Computed values

When Hf(C$_{6}$H$_{5}$O$_{7}$)(H$_{2}$O)$_{5}$⁺ (aq) (square antiprismatic, singlet, ligand bound by 1 alcohol O and 2 carboxyl O, protonated at carboxyl O; ligand, in any protonation state: citrate) is calculated with ωB97M-V/SMD//B3LYP-D4 with no outer waters, the HOMO energy is -9.933 eV, the LUMO energy (may be a diffuse state) is 0.432 eV, the solvation energy from a continuum solvent model is -620.8 kJ mol⁻¹ and the dipole moment relative to the centre of mass is 31.95 D.
When the Bi$_{\mathrm{Zn}}$ defect in zinc-blende ZnS is calculated with DFT-HSE06 (remark: a further charge may be stable), the q$_{min}$ (lowest stable charge state) is -1 e.
When a shorted capacitor of polar (Pca21) Hf0.5Zr0.5O2 (111) between Ir(111) electrodes (6 cation planes thick, ordered alloy, fcc Ir strained to fit the film, abrupt single-domain model, polarization counted from cubic fluorite, with 1/2 O removed and 1/2 N added for each outermost cation at its top interface, polarized toward the top interface) is calculated with RPBE on r2SCAN+rVV10 geometries (remark: not checked against measurements), the electron barrier shift ΔΦ$_{e}$ at the upper interface (nonstoichiometric minus stoichiometric) is -0.49 eV.
We ran HSE06+D3(BJ)//r2SCAN+rVV10 on a single Al adatom on single-layer WS$_{2}$ with its in-plane lattice constant expanded by 1.5% in both directions (remark: the same calculation in r2SCAN+rVV10 missed its lab check on metal adatoms; the program warned about an electronic state; may depend on the cell and k-mesh) and found that its adsorption energy relative to the free atom (negative = bound) is -1.372 eV.
When a suspended 8-cation-layer-thick membrane cut parallel to the (100) plane of polar orthorhombic HfO$_{2}$ (Pmn2_1) (planes indexed using lattice constants 3.4, 5.1, 3.8 Å, after adsorption of 3 H$_{2}$O on each face of the 39 Å² cell) is calculated with PBEsol on r2SCAN+rVV10 geometries (remark: not checked against measurements), the ΔE vs. bulk m-phase (P21/c) and free H$_{2}$O at 0 K is 71.4 meV per cation and the energy of the uncleaved crystal above the bulk monoclinic phase (space group P21/c) is 115.1 meV per cation.
When a C atom (in C9H17N2Zr; bonded to H, 2 C and Zr; one of 5 alike) of the adsorbed product of the step O-H* + ZrCp(NMe2)3 → O-Zr(C5H5)(NMe2)2* + HNMe2 on hydroxylated (111) surface of bixbyite-type In$_{2}$O$_{3}$ with a bridging OH coverage of 3.4 nm⁻² (surface concentration Γ = 0.56 nm⁻²) is calculated with r2SCAN on r2SCAN+rVV10 geometries (remark: the product may have lower forms), the ground-state q$_{Bader}$(C) is -0.17 e, the Bader charge on core-ionised C, counting the hole's positive charge is -1.27 e and the Bader electrons gained by the adsorbate upon core-hole creation (overestimates the charge transfer) is 0.20.
When the (B$_{\mathrm{Si}}$–F$_{\mathrm{O}}$) defect complex in hafnon (hafnium silicate) (spin-1/2 center with charge -1, near-Cs symmetry) is calculated with PBEsol on HSE06 geometries (remark: this charge is never the stable one), the N↑ − N↓ summed over all B atoms is 0.36 electrons, the N↑ − N↓ summed over all F atoms is 0.00 electrons, the N↑ − N↓ summed over all Hf atoms is 0.15 electrons, the N↑ − N↓ summed over all O atoms is 0.34 electrons and the N↑ − N↓ summed over all Si atoms is 0.15 electrons.
When an ordered monolayer of the sulfonic acid C6H6O3S (R-SO3H → RSO3* + H*, R = phenyl, H* on a surface anion) on bare tetragonal SrTiO3(001), SrO-ended (areal density 3.3 nm⁻², 1-molecule supercell) is calculated with BEEF-vdW on rev-vdW-DF2 geometries (remark: not checked against measurements), the average reaction energy per adsorbate (uncoated surface and gas as reference, negative = favourable) is -3.03 eV.
We ran DFT-r2SCAN on the Ti$_{\mathrm{Ga}}$ defect in cubic gallium antimonide (ground-state configuration in each charge state) (remark: not checked against measurements) and found that its lowest eigenvalue of the elastic dipole tensor in charge state 0 (positive for lattice expansion) is 2.1 eV, its second-largest principal component of the elastic dipole tensor for charge state 0 (positive if the defect expands the lattice) is 2.1 eV and its highest principal component of the elastic dipole tensor, P$_{max}$ (charge state 0, positive for expansion of the host) is 3.6 eV.
We ran rev-vdW-DF2 on the reaction Al(C$_{2}$H$_{5}$)$_{3}$* → Al(C$_{2}$H$_{5}$)$_{2}$* + C$_{2}$H$_{5}$* on Al/Sc-terminated Al$_{3}$Sc(111) precovered with 2.5 acac per nm² (2.03 nm² cell, acac: acetylacetonate) (remark: this method missed its lab check on clean surfaces' barriers; the layer rearranges into a higher form than its reference, and a lower one may exist; any barrier to entering the layer is left out) and found that its transition-state energy referenced to the vapor-phase reactant is -0.58 eV.
We ran r2SCAN+rVV10//rev-vdW-DF2 on the dissociation of adsorbed IrF$_{6}$ into adsorbed IrF$_{5}$ and F on CH$_{3}$-precovered Al/Ir-terminated IrAl(110) (6.8 CH$_{3}$/nm²) (1.02 nm² surface supercell) (remark: the same calculation in rev-vdW-DF2 missed its lab check on clean surfaces' barriers; an adsorbed state may be short-lived; the saddle has no imaginary mode on a rigid slab) and found that its energy barrier for the surface reaction from the adsorbed initial state is 0.06 eV.
We ran DFT-PBEsol on a single Al adatom at a close-packed step of V(110) (remark: the same calculation in r2SCAN+rVV10 missed its lab check on barriers) and found that its energy barrier for adatom hops across the upper terrace is 0.097 eV, its barrier to adatom hopping along the ascending step edge, on the lower terrace side is 0.249 eV, its barrier for adatom descent by rolling over the step edge, from the upper-edge site is 1.022 eV, its Schwoebel barrier for hopping over the step edge (descent saddle less terrace saddle) is 0.887 eV, its push-out barrier for step descent, from the upper edge is 0.178 eV and its E$_{ES}$ (exchange), descent saddle relative to terrace saddle is 0.044 eV.